DFT results

- Cs₃CuO in P6₃/mmc, +1% [11̄00] uniaxial strain, lateral dimensions fixed: PBE+D3(BJ) calculated energy band gap 1.38 eV
- CaBe₂N₂ in P3̄m1: GW (G0W0@LDA) calculated energy band gap 3.57 eV
- α-Ag₃VO₄, biaxially strained by +1.5% in the (001) plane: PBE calculated energy band gap 0.88 eV
- CaZrO₃ in P3m1, biaxially strained by +2% in the (0001) plane: HSE06@PBE calculated energy band gap 5.50 eV
- BaHg2SnO5 in P3m1: PBE+D3(BJ) calculated energy band gap 0.00 eV
- SrSnTi₂Se₆ in P4/mmm: r²SCAN calculated energy band gap 0.00 eV
- LaFeO₃ in R3̄c, initial space group R3̄c: PBE calculated energy band gap 0.00 eV
- NbTi2VS8 in P2/m: PBEsol calculated energy band gap 0.00 eV
- TaNb₃P₄ in C2, uniaxial [100] strain of -1%: r²SCAN calculated energy band gap 0.00 eV
- GeSb₂Se₄, two-dimensional crystal, in-plane uniaxial ε = +2%, ⊥ shortest lattice translation: LDA calculated energy band gap 0.00 eV
- CaMg₃H₈ in Immm, at a pressure of 4.5 GPa: r²SCAN0 calculated energy band gap 4.71 eV
- Cr4OS3Cl4 in Pmm2: r²SCAN calculated energy band gap 0.54 eV
- kyanite (Al₂SiO₅): HSE06@PBE calculated energy band gap 7.60 eV; vs experiment: band gap 9.4 eV (kyanite, 300 K, normal-incidence specular reflectance)
- galena (PbS) in Fm3̄m: GW (G0W0@PBEsol) calculated energy band gap 0.75 eV; vs experiment: band gap 0.4 eV (bulk)
- MgZnSSe in Pmm2: PBEsol+SOC calculated energy band gap 1.77 eV
- VReTe4 in P-6m2, at 0.5 GPa: HSEsol calculated energy band gap 0.00 eV
- wurtzite-stannite Cu₂CdGeS₄: r²SCAN calculated energy band gap 0.82 eV; vs experiment: band gap 2.05 eV (orthorhombic)
- Pd₂PSb₂I in P2₁: PBEsol calculated energy band gap 0.00 eV
- Co2OS in P-6m2, at 10 GPa: PW91 calculated energy band gap 0.00 eV
- GeBiInTe₄ in I4̄m2: PBE calculated energy band gap 0.00 eV
- SnRuN2 in R3m: r²SCAN+rVV10 calculated energy band gap 0.00 eV
- α-PbO2-type GeO₂: GW (G0W0@PBE) calculated energy band gap 3.20 eV; vs experiment: GeO2 (rutile, P42/mnm): band gap 4.68 eV
- Ba₂HfZrO₆ in Fm3̄m, biaxially strained by +0.5% in the (001) plane: PBEsol calculated energy band gap 3.24 eV
- AlCl₃ in C2/m, biaxially strained by -2.25% in the (001) plane: GW (G0W0@PBE) calculated energy band gap 7.84 eV